Computed values

According to DFT (PBEsol), tetragonal ZnSnSb$_2$ (space group I$\bar{4}$2d) (-3% [110] uniaxial strain, lateral dimensions fixed) has a strain energy of 7.603 meV atom⁻¹ and a uniaxial stress (tension positive) of -2.728 GPa.

At the r2SCAN-L level, K2HfTeO6 (space group Fm-3m) (-1.2% uniaxial strain along [001]) shows a strain energy of 2.410 meV atom⁻¹ and a uniaxial stress (tension positive) of -4.581 GPa.

At the DFT (PBEsol) level, tetragonal ordered LiIn$_{0.5}$Ga$_{0.5}$Se$_2$ (space group I$\bar{4}$) (+3% [001] uniaxial strain, lateral dimensions fixed) shows a strain energy of 3.432 meV atom⁻¹ and a uniaxial stress (tension positive) of 1.494 GPa.

At the DFT (PBEsol) level, trigonal GaAl$_2$As$_3$ (space group P3m1) ((11$\bar{2}$0)-plane biaxial strain: +2.4%) shows a strain energy of 11.86 meV atom⁻¹ and an average in-plane stress (tensile positive) of 3.395 GPa.

According to DFT (PBEsol), tetragonal NaAgGa$_2$Te$_4$ (space group I$\bar{4}$) (-2.25% biaxial strain in (001), no Poisson relaxation) has a strain energy of 8.702 meV atom⁻¹ and an average in-plane stress (tensile positive) of -2.063 GPa.

At the TM level, tetragonal ordered Hf$_{0.75}$Zr$_{0.25}$O$_2$ (space group P$\bar{4}$m2) ((100)-plane biaxial strain: -2.25%) shows a strain energy of 11.94 meV atom⁻¹ and an average in-plane stress (tensile positive) of -7.699 GPa.

At the CHGNet 0.3.0 (machine-learned potential) level, CdSnS2 (space group C2/m) (+2.4% biaxial strain in the (001) plane) shows a strain energy of 3.454 meV atom⁻¹ and an average in-plane stress (tensile positive) of 0.734 GPa.

At the DFT (PBEsol) level, tetragonal GaAl$_2$P$_2$Sb (space group I$\bar{4}$m2) (+3% biaxial strain in (001), no Poisson relaxation) shows a strain energy of 19.33 meV atom⁻¹ and an average in-plane stress (tensile positive) of 4.271 GPa.

According to OFR2, SiSn (space group Pmma) (+2.4% biaxial strain in the (001) plane) has a strain energy of 10.30 meV atom⁻¹ and an average in-plane stress (tensile positive) of 2.328 GPa.

According to SOGGA11, cubic InN (+2% uniaxial deformation along [110]) has a strain energy of 2.112 meV atom⁻¹ and a uniaxial stress (tension positive) of 2.162 GPa.

At the DFT (PBEsol) level, rhombohedral Y$_2$Sc$_2$AlN$_5$ (space group R3m) (-1% uniaxial deformation along [1$\bar{1}$00]) shows a strain energy of 1.109 meV atom⁻¹ and a uniaxial stress (tension positive) of -3.032 GPa.

According to r2SCAN meta-GGA, trigonal AlB$_5$N$_6$ (space group P3m1) ((0001)-plane biaxial strain: +0.75%) has a strain energy of 1.775 meV atom⁻¹ and an average in-plane stress (tensile positive) of 6.348 GPa.

According to SOGGA, lithium niobite (LiNbO$_2$) ((10$\bar{1}$0)-plane biaxial strain: -2%) has a strain energy of 9.842 meV atom⁻¹ and an average in-plane stress (tensile positive) of -8.211 GPa.

At the DFT (PBEsol) level, Li4SrSb2 (space group R-3m) (+1.5% shear strain between [1-100] and [0001]) shows a strain energy of 0.317 meV atom⁻¹ and a σ$_{shear}$ of 0.300 GPa.

At the PET-OMat-S (machine-learned potential) level, monoclinic ordered Ga$_{0.75}$Al$_{0.25}$P$_{0.25}$Sb$_{0.75}$ (space group Cm) ((010)-plane biaxial strain: -2%) shows a strain energy of 7.756 meV atom⁻¹ and an average in-plane stress (tensile positive) of -2.270 GPa.

According to BLYP, ScRhZn4 (space group F-43m) (-1.2% uniaxial strain along [001]) has a strain energy of 1.212 meV atom⁻¹ and a uniaxial stress (tension positive) of -2.177 GPa.

At the r2SCAN meta-GGA level, tetragonal Y$_2$O$_2$Te (space group I4/mmm) (+0.8% uniaxial deformation along [100]) shows a strain energy of 0.636 meV atom⁻¹ and a uniaxial stress (tension positive) of 1.419 GPa.

At the GFN1-xTB (tight binding) level, rock-salt GaN (space group Fm$\bar{3}$m) (+1% uniaxial deformation along [001]) shows a strain energy of 0.645 meV atom⁻¹ and a uniaxial stress (tension positive) of 1.634 GPa.

At the PET-OMAD-S+D3(BJ) (machine-learned potential) level, Al2Te5 (space group Cmc21) (+2% biaxial strain in the (001) plane) shows a strain energy of 4.091 meV atom⁻¹ and an average in-plane stress (tensile positive) of 1.079 GPa.

According to DFT (PBEsol), orthorhombic BaMg$_2$O$_3$ (space group Immm) ((100)-plane biaxial strain: +1.6%) has a strain energy of 3.586 meV atom⁻¹ and an average in-plane stress (tensile positive) of 2.930 GPa.

At the r2SCAN+SOC level, AgAlTe2 (space group I-42d) (+1.6% uniaxial strain along [110]) shows a strain energy of 1.126 meV atom⁻¹ and a uniaxial stress (tension positive) of 0.732 GPa.

According to r2SCAN+D3(BJ), 1T-SnSe2 (space group P-3m1) (+3% uniaxial strain along [11-20]) has a strain energy of 6.739 meV atom⁻¹ and a uniaxial stress (tension positive) of 2.647 GPa.

At the PET-OMat-S (machine-learned potential) level, rock-salt MgSe (-1% uniaxial deformation along [111]) shows a strain energy of 0.691 meV atom⁻¹ and a uniaxial stress (tension positive) of -1.048 GPa.

At the rMS-RPBEl level, rhombohedral ordered LiMg$_{0.5}$Zn$_{0.5}$N (space group R3m) (under +4.5% shear between [11$\bar{2}$0] and [1$\bar{1}$00]) shows a strain energy of 5.422 meV atom⁻¹ and a σ$_{shear}$ of 3.704 GPa.